Compound; Space group; Method; Result
La₂Zn₃Ga; Fmmm; r2SCAN meta-GGA; "electron occupation of the 5d subshell per lanthanum atom 2.5; La 5d-band center vs. E_F (occupied states) -1.84 eV; electron occupation of the 4f subshell per lanthanum atom 0.2; La 4f-band center vs. E_F (occupied states) -1.20 eV; electron occupation of the 3d subshell per zinc atom 9.9; Zn 3d-band center vs. E_F (occupied states) -7.26 eV"
AgZnGa2; Pmna; r2SCAN meta-GGA; "real permittivity ε′ at 633 nm -33; dielectric loss factor ε″ at 633 nm wavelength 30"
SrIrZnGa₂; P4/mmm; r2SCAN meta-GGA; "colour parameter L* 70; colour parameter a* -1; CIELAB yellow-blue coordinate b* -4; C* (CIELAB color) 4"
RbGeSbBr₆; P312; r2SCAN+rVV10 shifted to the HSE06 gap; "n(0) 2.12; optical permittivity ε_opt 4.50; n at 589 nm 2.25; optical birefringence (λ → ∞) 0.028; birefringence Δn at 589 nm 0.043; Abbe number (ν_d) 11"
Mn₄Co₃Ru; Pmmm; r2SCAN meta-GGA; m(Ru) -0.29 Bohr magnetons
VCoSi; F4̄3m; r2SCAN shifted to the HSE06 gap; "coefficient of direct absorption for 589 nm light 6.5 per μm; ideal solar conversion efficiency of a 0.5 micron thick PV cell without phonon-assisted absorption 15.9 %"
LaNi4Al; P-6m2; r2SCAN meta-GGA; resistivity–mean free path product along the worst axis 22.1 ×10⁻¹⁶ Ω m²
Y₄RuAl₁₂; Im3̄m; r2SCAN meta-GGA; "reflectance (λ = 450 nm) 55 %; reflectance (λ = 550 nm) 56 %; reflectance (λ = 633 nm) 54 %; reflectance (λ = 650 nm) 55 %"